A Zn atom (bonded to 5 O; 2.36 Å from the defect) at interstitial H (charge -1; as a hydroxyl; nearest metals Zn at 2.4 Å, Zn at 2.5 Å, Zn at 2.8 Å, In at 2.9 Å and Ga at 2.9 Å) in amorphous 1:3:2 indium-gallium-zinc oxide was studied in r2SCAN meta-GGA (remark: not checked against measurements; a learned potential made the glass; metals trap two of the electrons, and in HSE06 such forms are almost never as stable as charge +1; without the cell's charged background, about 0.2 eV higher per unit of positive charge; with the core hole its sign may differ), where its initial-state Zn 1s core-level binding energy shift relative to the Zn average in the defect-free film equals 0.01 eV and its initial-state ΔBE(Zn 1s) vs. the same atom without the defect equals 0.20 eV.

Within r2SCAN meta-GGA, a Zn atom (bonded to 5 O; 3.77 Å from the defect) at an O vacancy holding one H (charge -1; as H on metal; the missing O was bonded to 3 In; nearest metals In at 1.6 Å, In at 2.1 Å, In at 2.2 Å, Ga at 2.9 Å and Ga at 3.5 Å) in a-InGaZnO4 (cooling rate 3 K/ps) (remark: not checked against measurements; a learned potential made the glass; metals trap two of the electrons, and in HSE06 such forms are almost never as stable as charge +1; without the cell's charged background, about 0.2 eV higher per unit of positive charge; with the core hole its sign may differ) is found to have an initial-state Zn 1s core-level binding energy shift relative to the Zn average in the defect-free film of -0.16 eV and an initial-state ΔBE(Zn 1s) vs. the same atom without the defect of 0.11 eV.